- HfZrO4 in Pc, Mg on Hf's site, polar orthorhombic phase, Hf and Zr in alternate (001) planes, charge -2, atom: O with 2 Zr at 2.07 to 2.21 Å, 1 Hf at 2.15 Å and 1 Mg at 2.29 Å, 2.3 Å from the defect: r2SCAN meta-GGA O Bader charge q (ground state) -1.37 e, Bader charge difference Δq of O (defective minus pristine crystal) -0.03 e
- CsCl-type NiAl(110) / L12 Al3Sc(111) junction, bottom layer named first, 10:4 surface-cell coincidence, residual strain ≤ 0.6%, close-packed rows at 6° to those of the preceding crystal: LAK + Landauer transport (remark: the same calculation in r2SCAN missed its lab check on sharp joins of pure metals; an idealized interface) resistance-area product 1.91 fΩ m², mean electron reflection probability 1 − ⟨T⟩, incident from the bottom NiAl lead 70.6 %, mean backscattering probability for electrons from the upper Al3Sc 44.3 %, specific Landauer conductance (per unit area) 0.3014 ×10¹⁵ S/m²
- AbBcA BaCcB configuration of double-layer Ga2S3 (α-In2Se3 structure type, outer cations tetrahedral, inner cations octahedral), site order: bottom to top, uppercase = anion: HSE06-D3(BJ) on r2SCAN+rVV10 geometries (remark: not checked against measurements) electrostatic potential jump from the vacuum below to the vacuum above 14.9 mV
- a-In–Ga–Zn–O with cation ratio In:Ga:Zn = 4:2:3, O atom (bonded to 1 Ga and 3 Zn; 3.77 Å from the defect) at interstitial H (charge -1; as a hydroxyl; nearest metals Ga at 2.4 Å, Zn at 2.6 Å, Zn at 2.8 Å, In at 2.9 Å and Ga at 3.0 Å): HSE06 on r2SCAN geometries (remark: such values missed their lab check; a learned potential made the glass; metals trap two of the electrons, and in HSE06 such forms are almost never as stable as charge +1; the sign means little, as η is near 1) nuclear quadrupole coupling constant C_Q of ¹⁷O -3.42 MHz
- a-In–Ga–Zn–O with cation ratio In:Ga:Zn = 10:1:1, O atom (bonded to 3 In and 1 Zn; 2.90 Å from the defect) at interstitial H (charge +1; as a hydroxyl; nearest metals In at 2.5 Å, In at 2.6 Å, Zn at 2.8 Å, In at 3.1 Å and Ga at 3.3 Å): LAK on r2SCAN geometries (remark: such values missed their lab check; a learned potential made the glass) nuclear quadrupole coupling constant C_Q of ¹⁷O 2.33 MHz
- a-InGaZnO4 with a surface OH coverage of 6.9 per nm², tetrakis(dimethylamido)hafnium adsorbed on a full inhibitor layer of aniline (bound by aniline + OH* → C6H6N* + H2O; 4.3 per nm²), less one molecule per cell,, 1.16 nm² supercell, gas pressure 10 Pa: transition-state theory on optB88-vdW//r2SCAN+rVV10 (remark: not checked against measurements; one patch of a glass that a learned potential made; the slab has a lower form; with estimated vibrations) log10(θ) at adsorption-desorption equilibrium for the intact molecule, 250 °C, reactions ignored -4.8
- surface of amorphous Al2O3, initially clean, on which O atoms at an areal density of 0.9 nm⁻² have each been replaced with 2 Cl, periodic surface cell, 1.11 nm² in area: r2SCAN+rVV10 (remark: a rebuilt layer, which a real surface needn't reach; one patch of a glass that a learned potential made) broken back-bond count per simulation cell 1
- β-Si3N4(0001) with 6.0 NH2/nm² and 6.0 NH/nm², band of the scissor of NH2 bonded to Si (3 modes per cell) at the reacting site after the step N-H* + SiMe3(NMe2) → N-SiMe2(NMe2)* + CH4, computational cell 1.5 nm² in area: DFT (PBEsol) (remark: not checked against measurements; the product may have lower forms) infrared band strength per cell for out-of-plane polarisation 62 km/mol
- rock salt GaN with Zn on 2.08% of the cation sites and O on 2.08% of the anion sites, stress-free, one quasi-random Ga47ZnN47O cell: HSE06 on r2SCAN+rVV10 geometries (remark: not checked against measurements) ΔE_VBM with respect to the wurtzite phase (aligned at anion sites) 0.13 eV, CBM offset from the wurtzite phase with alignment at the anions -1.05 eV
- decomposition of surface-bound CH3NHCH2 to surface-bound CH3NHCH and hydrogen adatom on Ru(10-11): rev-vdW-DF2 (remark: this method missed its lab check) activation energy from the adsorbed reactant 0.35 eV
- WSi2 in I4/mmm, Ti substituting for Si, rich conditions defined by equilibrium with the elemental solids or by vacancy formation energies falling to zero, other intermetallic or compound phases disregarded: r2SCAN meta-GGA (remark: not checked against measurements; may not be converged with the cell's size) heat of solution of bulk titanium at the W-rich limit 0.43 eV, heat of solution of bulk titanium at the Si-rich limit 0.89 eV
- isolated Hf atom on suspended single-layer h-BN with a V_B defect whose 3 nearest-neighbour atoms are replaced by O: rev-vdW-DF2 on r2SCAN+rVV10 geometries (remark: the same calculation in r2SCAN+rVV10 missed its lab check) −ΔE_ads at the most stable site, relative to the free atom 1.99 eV, energy at the penetration transition state, referenced to the free atom 0.11 eV, energy at the global minimum site vs. adatom on the pristine sheet -1.22 eV, energy of the penetration transition state referenced to the adatom on the pristine sheet 0.88 eV